DFT results

RPBE//rev-vdW-DF2 predicts that the elementary step POF3* + * → PF3* + O* on Rh(100) (remark: not checked against measurements) has a reaction energy at infinite separation of the adsorbed species of -0.58 eV.

r2SCAN+rVV10 predicts that the reaction Si-Si + HBr → Si-Br + H-Si of one molecule with one Si-Si bond in silicon (amorphous, hydrogenated, 10 at.% H, cell formula H12Si108) (at one 2.33 Å bond picked for a low transition state, with the attacked Si bonded to 4 Si, and the leaving Si to 4 Si at angles of 89°, 111° and 134° to the bond, in the product) (remark: a learned potential made the glass; other bonds change too; the attacked bond doesn't fully break) has an attacked-Si Bader charge of 0.54 e, a net atomic charge of the leaving Si from Bader analysis of 0.39 e, an AIM charge on the bromine atom from the reactant molecule of -0.63 e and a Bader charge on the transferred H atom of -0.74 e.